1. RbLuFeS3 [P21/m]: r²SCAN+rVV10 number of electrons in occupied 4p states per Rb atom 6.0, band center ε_4p − E_VBM of occupied Rb states -11.44 eV, number of electrons in occupied 5d states per Lu atom 1.9, number of electrons in occupied 4f states per Lu atom 14, band center ε_4f − E_VBM of occupied Lu states -4.82 eV, number of electrons in occupied 3d states per Fe atom 6.4
2. Ti4SnTe8 [F-43m]: r²SCAN+rVV10 number of electrons in occupied 3d states per Ti atom 2.8, EF-referenced center of mass of the occupied Ti 3d partial DOS -1.83 eV, number of electrons in occupied 5s states per Sn atom 1.5, EF-referenced center of mass of the occupied Sn 5s partial DOS -8.17 eV, number of electrons in occupied 5p states per Sn atom 2.2, number of electrons in occupied 5s states per Te atom 1.8
3. Zn6Ir [Fm-3m, cubic]: r2SCAN number of electrons in occupied 5d states per Ir atom 8.6, EF-referenced center of mass of the occupied Ir 5d partial DOS -3.51 eV, number of electrons in occupied 3d states per Zn atom 10, EF-referenced center of mass of the occupied Zn 3d partial DOS -8.11 eV
4. ZrRhSn [P-62c]: r2SCAN number of electrons in occupied 4d states per Zr atom 2.9, EF-referenced center of mass of the occupied Zr 4d partial DOS -2.51 eV, number of electrons in occupied 4d states per Rh atom 8.4, EF-referenced center of mass of the occupied Rh 4d partial DOS -2.95 eV, number of electrons in occupied 5s states per Sn atom 1.3, EF-referenced center of mass of the occupied Sn 5s partial DOS -8.38 eV
5. TlPb2InCl8 [P2/m]: r²SCAN+rVV10 number of electrons in occupied 6s states per Tl atom 2.0, band center ε_6s − E_VBM of occupied Tl states -2.72 eV, number of electrons in occupied 6p states per Tl atom 0.7, number of electrons in occupied 6s states per Pb atom 2.0, band center ε_6s − E_VBM of occupied Pb states -6.35 eV, number of electrons in occupied 6p states per Pb atom 1.2
6. Sc4Co4Ga [C2/m]: r2SCAN number of electrons in occupied 4p states per Ga atom 2.7, EF-referenced center of mass of the occupied Ga 4p partial DOS -2.94 eV
7. BiGaZrO5 [C2/c]: r2SCAN number of electrons in occupied 6s states per Bi atom 1.8, band center ε_6s − E_VBM of occupied Bi states -8.42 eV, number of electrons in occupied 6p states per Bi atom 1.2, band center ε_6p − E_VBM of occupied Bi states -3.54 eV, number of electrons in occupied 4s states per Ga atom 0.5, band center ε_4s − E_VBM of occupied Ga states -5.51 eV
8. C13H9BrOS [P21]: r²SCAN+rVV10 number of electrons in occupied 3p states per S atom 3.7, band center ε_3p − E_VBM of occupied S states -3.52 eV, number of electrons in occupied 4p states per Br atom 5.0, band center ε_4p − E_VBM of occupied Br states -2.47 eV
9. La4P3F [Cmmm, orthorhombic]: r²SCAN+rVV10 number of electrons in occupied 5d states per La atom 2.0, EF-referenced center of mass of the occupied La 5d partial DOS -2.80 eV, number of electrons in occupied 4f states per La atom 0.2, EF-referenced center of mass of the occupied La 4f partial DOS -2.10 eV, number of electrons in occupied 3p states per P atom 3.7, EF-referenced center of mass of the occupied P 3p partial DOS -2.61 eV
10. TiWRh6 [P4/mmm]: r2SCAN number of electrons in occupied 3d states per Ti atom 2.7, EF-referenced center of mass of the occupied Ti 3d partial DOS -2.57 eV, number of electrons in occupied 5d states per W atom 4.7, EF-referenced center of mass of the occupied W 5d partial DOS -3.58 eV, number of electrons in occupied 4d states per Rh atom 8.2, EF-referenced center of mass of the occupied Rh 4d partial DOS -3.14 eV
11. Pd2ScLa2 [P4/mbm, tetragonal]: r2SCAN number of electrons in occupied 4d states per Pd atom 9.2, EF-referenced center of mass of the occupied Pd 4d partial DOS -3.50 eV
12. Pd2HoSi [Pnma, orthorhombic]: r2SCAN number of electrons in occupied 5d states per Ho atom 2.0, EF-referenced center of mass of the occupied Ho 5d partial DOS -2.97 eV, number of electrons in occupied 4d states per Pd atom 9.3, EF-referenced center of mass of the occupied Pd 4d partial DOS -3.79 eV, number of electrons in occupied 3p states per Si atom 3.0, EF-referenced center of mass of the occupied Si 3p partial DOS -3.66 eV
13. Li2AlH5 [Cmcm]: r2SCAN number of electrons in occupied 3p states per Al atom 2.0, band center ε_3p − E_VBM of occupied Al states -3.32 eV, number of electrons in occupied 1s states per H atom 1.4, band center ε_1s − E_VBM of occupied H states -2.69 eV
14. TlBi2PuO8 [C2/m]: r2SCAN number of electrons in occupied 6s states per Tl atom 0.9, band center ε_6s − E_VBM of occupied Tl states -5.79 eV, number of electrons in occupied 6p states per Tl atom 0.7, band center ε_6p − E_VBM of occupied Tl states -3.71 eV, number of electrons in occupied 6s states per Bi atom 1.8, band center ε_6s − E_VBM of occupied Bi states -8.47 eV
15. TaBi2YO8 [Cmmm, orthorhombic]: r2SCAN number of electrons in occupied 4d states per Y atom 1.1, EF-referenced center of mass of the occupied Y 4d partial DOS -3.85 eV, number of electrons in occupied 6s states per Bi atom 1.5, EF-referenced center of mass of the occupied Bi 6s partial DOS -8.95 eV, number of electrons in occupied 6p states per Bi atom 1.1, EF-referenced center of mass of the occupied Bi 6p partial DOS -5.18 eV
16. Zn5Cu3La2 [P-4m2, tetragonal]: r2SCAN number of electrons in occupied 3d states per Zn atom 10, EF-referenced center of mass of the occupied Zn 3d partial DOS -7.35 eV
17. C6H8CdN10S2 [P21/c]: r²SCAN+rVV10 number of electrons in occupied 1s states per H atom 0.6, band center ε_1s − E_VBM of occupied H states -7.28 eV, number of electrons in occupied 3p states per S atom 4.3, band center ε_3p − E_VBM of occupied S states -1.91 eV
18. NaBrCl3 [P1, triclinic]: r²SCAN+rVV10 number of electrons in occupied 4p states per Br atom 4.9, band center ε_4p − E_VBM of occupied Br states -2.30 eV, number of electrons in occupied 3p states per Cl atom 5.3, band center ε_3p − E_VBM of occupied Cl states -2.24 eV
19. KNO [C2/m]: r2SCAN number of electrons in occupied 3p states per K atom 6.0, band center ε_3p − E_VBM of occupied K states -12.94 eV, number of electrons in occupied 2p states per N atom 2.9, band center ε_2p − E_VBM of occupied N states -5.02 eV, number of electrons in occupied 2p states per O atom 4.7, band center ε_2p − E_VBM of occupied O states -3.11 eV
20. Ga2Cd3AgY3 [P-62m, hexagonal]: r2SCAN number of electrons in occupied 4d states per Y atom 2.2, EF-referenced center of mass of the occupied Y 4d partial DOS -1.74 eV, number of electrons in occupied 4d states per Ag atom 9.8, EF-referenced center of mass of the occupied Ag 4d partial DOS -5.15 eV, number of electrons in occupied 4d states per Cd atom 9.9, EF-referenced center of mass of the occupied Cd 4d partial DOS -8.97 eV
21. Ni14CoMg [Amm2, orthorhombic]: r2SCAN number of electrons in occupied 3d states per Co atom 7.8, EF-referenced center of mass of the occupied Co 3d partial DOS -2.72 eV, number of electrons in occupied 3d states per Ni atom 8.8, EF-referenced center of mass of the occupied Ni 3d partial DOS -2.28 eV
22. ZnMn2Cr [Fm-3m, cubic]: r2SCAN number of electrons in occupied 3d states per Cr atom 5.1, EF-referenced center of mass of the occupied Cr 3d partial DOS -2.60 eV, number of electrons in occupied 3d states per Mn atom 5.7, EF-referenced center of mass of the occupied Mn 3d partial DOS -3.13 eV, number of electrons in occupied 3d states per Zn atom 9.9, EF-referenced center of mass of the occupied Zn 3d partial DOS -7.44 eV
23. La4CuAu [Pnma]: r2SCAN number of electrons in occupied 5d states per Au atom 9.5, EF-referenced center of mass of the occupied Au 5d partial DOS -4.83 eV
24. Ni2FeTi3 [P4/mmm, tetragonal]: r2SCAN number of electrons in occupied 3d states per Ti atom 2.9, EF-referenced center of mass of the occupied Ti 3d partial DOS -2.26 eV, number of electrons in occupied 3d states per Fe atom 6.9, EF-referenced center of mass of the occupied Fe 3d partial DOS -2.07 eV, number of electrons in occupied 3d states per Ni atom 8.8, EF-referenced center of mass of the occupied Ni 3d partial DOS -2.44 eV